At the DFT (r2SCAN) level, Gd5Bi3O12 [Im-3m] (remark: the magnetic order is undecided) shows a magnetization M of 0.35 μ_B/atom. At the hybrid DFT (HSE06) level, Li₁₂Mo₅PoO₂₄ [P1, No. 1] shows a magnetization M of 0.00 μ_B/atom. At the r2SCANh level, CsK₃Li₄Ba₂Ni₂As₄S₄ [Pmmn, No. 59] shows a magnetization M of 0.00 μ_B/atom. According to DFT (r2SCAN), LuZr₂TaPbC₃ [R3̄m, No. 166] has a magnetization M of 0.00 μ_B/atom. At the DFT (r2SCAN) level, FeIrSn [F4̄3m, No. 216] shows a magnetization M of 1.00 μ_B/atom. At the revTPSS level, MgCo₈Al₇ [Pm3̄m, No. 221] shows a magnetization M of 0.00 μ_B/atom. According to DFT (r2SCAN), BaNiSi [P2₁3, No. 198] has a magnetization M of 0.00 μ_B/atom. According to r2SCAN+U, TiV₂MoO₁₀ [P4, No. 75] (remark: the magnetic order is undecided) has a magnetization M of 0.00 μ_B/atom.